Crystal & Space group & Case & Method & Remark & Result \\
\hline
gaseous PbS & - & name: lead monosulfide & B2GP-PLYP-D3(BJ)//ωB97X-D3(BJ) & not checked against measurements & ionization energy without geometry relaxation 9.12 eV; adiabatic ionisation potential (AIP) 8.82 eV; EA_v 0.87 eV; adiabatic electron affinity 1.03 eV; negative-ion vertical detachment energy 1.04 eV \\
reaction 6 Al(CH3)3(g) + 1/2 [ScI3]2(g) → Al3Sc(s) + 3 AlI(g) + 18 CH3(g) & - & - & r2SCAN+rVV10//rev-vdW-DF2 & this method missed its lab check, putting depositions too far uphill & ΔE$_{el}$ for the reaction 35.04 eV; free energy change of the reaction at 200 °C, 1 bar of each gas 24.16 eV; free energy change of the reaction at 300 °C, 1 bar of each gas 22.24 eV; free energy change of the reaction at 400 °C, 1 bar of each gas 20.34 eV \\
wet-chemical oxidation of the Ge-H bond in a Ge(SiH$_3$)$_3$-H cluster representing SiGe by aqueous HO$_2$⁻ & - & oxidation in a single elementary step, 1 molar etchant, 3 more waters included explicitly & ωB97M-V/SMD//B3LYP-D4 & this method missed its lab check; probably too high, as this functional overestimates saddles with a long O-O bond; ωB97M-V's barriers for Ge and SiGe are far above those from measured etch rates & Gibbs energy of activation at 25 °C taken as the largest increase from the reactants or any preceding minimum 126.4 kJ/mol; log10 k (Eyring, per bond, k in s⁻¹, 25 °C, 1 M etchant) -9.4; log k$_2$ (Eyring, per bond, k$_2$ in M⁻¹ s⁻¹, 25 °C, infinite dilution) -9.4 \\
gaseous diisopropyltellurium (Te(iPr)2) & - & C atom (bonded to H, 2 C and Te; one of 2 alike), in the isolated-molecule limit & RPBE ΔSCF on r2SCAN+rVV10 geometries & its lab check passed, but lacked some of these elements & E$_B$(C 1s) (E$_{vac}$ = 0, calibrated to one experimental line) 290.39 eV; C 1s BE shift from C with 4 bonded H neighbors in CH$_4$ vapor -0.45 eV \\
gas-phase reaction Sn(OH)3 → Sn(OH)2 + OH & - & - & a collision-limit estimate on r2SCAN-D4//PBE0-D3(BJ) & not checked against measurements & log10 of the upper limit to the high-pressure-limit rate constant (s⁻¹) at 200 °C -4.1; log10 of the upper limit to the high-pressure-limit rate constant (s⁻¹) at 300 °C -0.5; log10 of the upper limit to the high-pressure-limit rate constant (s⁻¹) at 400 °C 2.0 \\
substitutional B on Si sites at the (112)[1-10] symmetric tilt grain boundary of C11b-MoSi$_2$ & - & Γ = 1/0.82 atoms/nm² & r2SCAN & not checked against measurements; the solute relaxes over 1 Å off that site & segregation energy at the most stable site, relative to a substitutional site in bulk MoSi$_2$ (negative = favorable segregation) -1.34 eV \\
ZrF$_4$(100) in the β phase & - & reaction Zr* + 4 F* + 4 SiH4(g) → Zr vacancy + ZrH4(g) + 4 SiH3F(g) at a top Zr atom (originally bonded to 6 F), lateral cell area of 1.54 nm² & RPBE//r2SCAN+rVV10 & r2SCAN+rVV10 missed its lab check on which materials etch & net reaction energy per atom removed 5.88 eV \\
antipolar Pbca phase of Hf$_{0.5}$Zr$_{0.5}$O$_2$ with Er substituted on 6.25% of the cation sites and 1.56% of the O sites vacant for charge compensation & - & cell and ions relaxed to zero stress, single Hf$_{15}$Zr$_{15}$Er$_2$O$_{63}$ SQS cell & r2SCAN & not checked against measurements & energy relative to the polar o-phase (Pca2_1) -9.7 meV per formula unit \\
Al$_2$Ti & Cmmm, orthorhombic & Al-site vacancy, site of multiplicity 2 and symmetry mmm, lowest such form found, with the a axis shorter than b & PBEsol + dilute-defect thermodynamics with r2SCAN vibrations & the same calculation in r2SCAN missed its lab check on diffusion in compounds & log10 c$_{eq}$ (per lattice site) at 400 °C, stoichiometric composition -13.2; base-10 logarithm of the equilibrium number of defects per lattice site at 400 °C in off-stoichiometric material with 0.2 at.% excess aluminum -15.0; base-10 logarithm of the equilibrium number of defects per lattice site at 400 °C in off-stoichiometric material with 0.2 at.% excess titanium -11.4 \\
RuHF$_2$⁺ + H + 2e⁻ channel in electron ionization of gaseous RuH$_2$F$_2$ & - & - & ωB97M-V//ωB97X-D3(BJ) & not checked against measurements & 0 K thermochemical threshold energy 12.94 eV \\
reaction Ir(acac)3* → Ir(acac)2* + acac* on Ir(111) precovered with 3.7 NH per nm² & - & 1.61 nm² cell, acac: acetylacetonate & optB88-vdW//rev-vdW-DF2 & the same calculation in rev-vdW-DF2 missed its lab check on clean surfaces' barriers; the search may have missed a lower arrangement of the layer & energy barrier for the surface reaction from the adsorbed initial state 1.73 eV; transition-state energy referenced to the vapor-phase reactant 0.25 eV \\
an isolated pair of neutral P and Hg atoms & - & lowest electronic state found, relative to the separate atoms & scalar-relativistic Hartree-Fock & not checked against measurements & two-body interaction energy at 1.2 Å separation 58.83 eV; two-body interaction energy at 1.3 Å separation 39.19 eV; two-body interaction energy at 1.4 Å separation 26.42 eV; two-body interaction energy at 1.5 Å separation 17.95 eV; two-body interaction energy at 1.6 Å separation 12.29 eV; two-body interaction energy at 1.8 Å separation 5.979 eV \\